Fe6GaSi (space group No. 123); LDA (remark: doubtful: it includes the strain energy of another functional's geometry); formation energy -0.26 eV/atom
InAl2NAs2 (space group No. 156); PET-OMat-S (machine-learned potential); formation energy -0.33 eV/atom
Ba4ZnHgO6 (space group No. 9); HSE06; formation energy -2.08 eV/atom
CaIr2GaSi (space group No. 129); SCAN+rVV10 (remark: doubtful: it includes the strain energy of another functional's geometry); formation energy -0.91 eV/atom
LiMoOsAl (space group No. 216); MS-PBEl (remark: doubtful: it includes the strain energy of another functional's geometry); formation energy -0.28 eV/atom
3R-calcium digermanide; PBEsol; formation energy -0.51 eV/atom
Ba4SrTa4O15 (space group P-3m1); PBEsol; formation energy -3.14 eV/atom
Zr3Zn4In2 (space group No. 12); OFR2 (remark: doubtful: it includes the strain energy of another functional's geometry); formation energy -0.33 eV/atom
Cd4ZnTe5 (space group No. 8); rev-vdW-DF2 (remark: doubtful: it includes the strain energy of another functional's geometry); formation energy -0.39 eV/atom
Sc2In3 (space group No. 83); r2SCAN; formation energy -0.50 eV/atom
Cu2Sn2As2PSb (space group No. 1); PBEsol; formation energy 0.03 eV/atom
Hf2VSnS8 (space group No. 10); rVV10; formation energy -1.15 eV/atom
Ru2AgCu3 (space group No. 38); LDA; formation energy 0.48 eV/atom
Rh3In2S2 (space group No. 166); rev-vdW-DF2; formation energy -0.57 eV/atom
Ba2AgSi (space group R3m); PBEsol; formation energy -0.33 eV/atom
In3GaTe3Se, 2D sheet; r2SCAN; formation energy -0.47 eV/atom
Rh3NiGa2 (space group P4/mmm); HSE06 (remark: doubtful: it includes the strain energy of another functional's geometry); formation energy -0.70 eV/atom
Hf2TiGe2 (space group No. 12); TM (remark: doubtful: it includes the strain energy of another functional's geometry); formation energy -0.68 eV/atom
Na5PO4Te (space group No. 129); HSE06; formation energy -1.90 eV/atom
RhPtNiAl3 (space group No. 99); r2SCAN; formation energy -0.94 eV/atom
HfMoSb4 (space group No. 8); PET-MAD-S 1.6 (machine-learned potential); formation energy -0.21 eV/atom
InAl2B2As5 (space group No. 160); r2SCAN+D3(BJ); formation energy -0.07 eV/atom
PdCu2Sn4 (space group No. 166); LDA; formation energy -0.10 eV/atom
Mg5STe2Se2 (space group No. 8); PBEsol; formation energy -1.08 eV/atom